{"compound": "Al diffusion along the Σ5 (001) twist grain boundary in fcc Cu", "method": "r2SCAN meta-GGA", "remark": "this method missed its lab check; may depend on the cell's width", "migration energy of the substitutional aluminum–copper vacancy complex along [-130] [eV]": 0.35, "E_m of the Al interstitial/interstitialcy along [310] [eV]": 0.52, "E_m of the Al interstitial/interstitialcy along [-130] [eV]": 0.52}
{"compound": "zinc-blende ZnS", "space_group": "F-43m, #216", "system": "hydrogen–chlorine complex (H_i–Cl_S), charge 0, C2v symmetry, local vibrational mode: the 2nd highest of 4, a bend or wag of H across its bonds to Zn and Zn", "method": "r2SCAN meta-GGA", "H→D isotope shift of the defect's harmonic vibrational frequency [cm-1]": -248.2, "harmonic H/D frequency ratio with the defect's H replaced by D": 1.392, "isotope shift of the harmonic wavenumber for ³⁷Cl in place of ³⁵Cl at the defect's Cl [cm-1]": -0.5}
{"compound": "a-In–Ga–Zn–O with cation ratio In:Ga:Zn = 1:3:2", "system": "O atom (bonded to 2 Ga and 1 Zn; 3.45 Å from the defect) at an O vacancy holding one H (charge -1; as H on metal; the missing O was bonded to 2 Ga and 1 Zn; nearest metals Ga at 1.5 Å, Ga at 1.7 Å, Zn at 2.3 Å, Ga at 3.2 Å and Ga at 3.3 Å)", "method": "r2SCAN meta-GGA", "remark": "not checked against measurements; a learned potential made the glass; metals trap two of the electrons, and in HSE06 such forms are almost never as stable as charge +1; without the cell's charged background, about 0.2 eV higher per unit of positive charge; with the core hole its sign may differ", "O 1s XPS binding energy shift (initial-state approximation) referenced to the mean of all O sites in the defect-free film [eV]": -0.24, "ΔE_B(O 1s, initial state) with respect to the same site in the defect-free cell [eV]": 0.04}
{"compound": "indium zinc oxide (amorphous, 2 In per 1 Zn)", "system": "In atom (bonded to 6 O; 2.43 Å from the defect) at interstitial H (charge -1; as a hydroxyl; nearest metals In at 2.4 Å, In at 2.6 Å, Zn at 2.7 Å, Zn at 2.7 Å and In at 2.8 Å)", "method": "r2SCAN meta-GGA", "remark": "not checked against measurements; a learned potential made the glass; it may ionize in a larger cell; metals trap two of the electrons, and in HSE06 such forms are almost never as stable as charge +1; without the cell's charged background, about 0.2 eV higher per unit of positive charge; with the core hole its sign may differ", "In 1s XPS binding energy shift (initial-state approximation) referenced to the mean of all In sites in the defect-free film [eV]": 0.02, "ΔE_B(In 1s, initial state) with respect to the same site in the defect-free cell [eV]": -0.15}
{"compound": "carbon", "space_group": "Fd-3m, #227", "system": "tin–beryllium complex (Sn_C–Be_C), in its lowest form at each charge", "method": "DD-r²SCAN", "(0/−1) acceptor level above the valence band [eV]": 5.13, "pressure coefficient of the (0/-1) transition level relative to the valence band maximum [meV/GPa]": 14, "shift per unit pressure of the (0/-1) trap depth measured from the conduction band edge, E_C − E_T [meV/GPa]": -8}
{"compound": "(Sr, Nb) co-doped monoclinic ZrO2 (P21/c) with 3.12% Sr and 6.25% Nb on the cation sites", "system": "stress-free, one quasi-random Zr29Nb2SrO64 cell", "method": "r²SCAN+rVV10", "mean static dielectric constant at fixed strain": 21.0, "smallest eigenvalue of the static ε_r tensor at zero strain change": 16.7, "middle eigenvalue of the static dielectric tensor at fixed strain": 22.3, "highest principal static relative permittivity at constant strain": 24.0}
{"compound": "indium gallium oxide (amorphous, 1 In per 2 Ga)", "system": "48 Ga atoms, defect-free, quenched sample 3", "method": "LAK on r²SCAN geometries", "remark": "such values missed their lab check; a learned potential made the glass", "mean absolute ⁷¹Ga quadrupolar coupling constant C_Q over all sites [MHz]": 17.1, "average absolute nuclear quadrupole coupling constant (C_Q) of ⁷¹Ga for the 26 sites with 4-fold oxygen coordination [MHz]": 17.5, "average absolute nuclear quadrupole coupling constant (C_Q) of ⁷¹Ga for the 18 sites with 5-fold oxygen coordination [MHz]": 17.6, "average absolute nuclear quadrupole coupling constant (C_Q) of ⁷¹Ga for the 4 sites with 6-fold oxygen coordination [MHz]": 12.1}
{"compound": "bulk BAs (F-43m) in which Zn substitutes for 3.12% of the B (N_Zn = 1.1×10²¹ cm⁻³)", "system": "periodic array of neutral dopants, at the undoped r2SCAN lattice", "method": "r2SCAN meta-GGA", "remark": "not checked against measurements", "SOC-induced change in E_VBM − E_F (undoped host, rigid-band approximation, same hole concentration) [eV]": 0.064}
{"compound": "a-In–Ga–Zn–O with cation ratio In:Ga:Zn = 3:2:1", "system": "O atom (bonded to 3 In; 2.95 Å from the defect) at an O vacancy holding one H (charge +1; as H on metal; the missing O was bonded to 1 In, 2 Ga and 1 Zn; nearest metals Ga at 1.9 Å, In at 2.4 Å, Zn at 2.5 Å, Ga at 2.6 Å and Ga at 3.5 Å)", "method": "HSE06 on r²SCAN geometries", "remark": "such values missed their lab check; a learned potential made the glass", "¹⁷O quadrupolar coupling constant C_Q [MHz]": 5.41}
{"compound": "the transition state of the gas-phase protolysis SiF3CH3 + HF → SiF4 + CH4", "system": "singlet path", "method": "ωB97X-D3(BJ)", "length of the breaking Si–C bond [Å]": 2.05, "order of the breaking silicon-carbon bond from Mayer analysis": 0.75, "length of the breaking H–F bond [Å]": 1.21, "order of the breaking hydrogen-fluorine bond from Mayer analysis": 0.36, "r(Si–F) for the bond being formed [Å]": 1.85, "Si–F Mayer bond order (forming bond)": 0.65}
{"compound": "4H-SiC", "space_group": "P63mc", "system": "Ga on Si's site next to Sc on Si's site, 4H polytype, charge -1, spin 1/2, on the hexagonal site of Si and the quasi-cubic site of Si, about Cs symmetry, nucleus: Si with 4 C at 1.87 to 1.89 Å, 4.51 Å from the atom with the most spin, mean of 2 alike", "method": "DD-PBE0 on HSE06 geometries", "net spin within the atom's Voronoi cell [electrons]": 0.008}
{"compound": "wurtzite gallium(III) nitride", "space_group": "P6_3mc, #186", "system": "silicon–calcium complex (Si_Ga–Ca_Ga), charge +1, spin 1/2, about C1 symmetry, nucleus: N with 3 Ga at 1.96 to 1.98 Å and 1 Ca at 2.26 Å, with the most spin", "method": "DD-PBE0 on HSE06 geometries", "¹⁴N isotropic hyperfine coupling constant [MHz]": 25.3, "¹⁴N anisotropic hyperfine constant b (A∥ = a + 2b) [MHz]": 34.2, "¹⁴N nuclear quadrupole coupling constant [MHz]": 3.64, "net spin within the atom's Voronoi cell [electrons]": 0.722}